Computed values

Formula, Space group, System, Functional, Remark, Result
In2GaAlO6, Cm, -3% biaxial strain in the (001) plane, DFT (PBEsol), -, "energy relative to the unstrained cell 15.16 meV/atom; mean in-plane stress, positive in tension -6.641 GPa"
SnPbCd2Zn4Te8, "Pm, monoclinic", biaxially strained by -2.4% in the (010) plane, DFT (r2SCAN), -, "energy relative to the unstrained cell 6.560 meV/atom; mean in-plane stress, positive in tension -1.280 GPa"
Ga8TeSe7, "P3m1, trigonal", under uniaxial strain of +0.5% in the [11-20] direction, PBE+D3(BJ), -, "energy relative to the unstrained cell 0.126 meV/atom; uniaxial stress, positive in tension 0.404 GPa"
Pt2Ni2GeSi3, "Pm, monoclinic", biaxially strained by +0.8% in the (001) plane, PET-OMat-S (machine-learned potential), -, "energy relative to the unstrained cell 1.288 meV/atom; mean in-plane stress, positive in tension 1.815 GPa"
Ni7Au, Fm-3m, +3% shear strain between [110] and [001], MACE-MPA-0 (machine-learned potential), -, energy relative to the unstrained cell 4.000 meV/atom; shear stress 3.612 GPa
Ta3VO10, Amm2, +1.5% biaxial strain in the (100) plane, PET-MAD-S 1.6 (machine-learned potential), -, "energy relative to the unstrained cell 5.268 meV/atom; mean in-plane stress, positive in tension 3.382 GPa"
β-NiZn, "Pm-3m, cubic", under uniaxial strain of -2.4% in the [001] direction, DFT (PBEsol), doubtful, energy relative to the unstrained cell -0.050 meV/atom
Si3GeSn2, "Imm2, orthorhombic", under uniaxial strain of -2% in the [010] direction, GFN1-xTB (tight binding), -, "energy relative to the unstrained cell 2.506 meV/atom; uniaxial stress, positive in tension -1.565 GPa"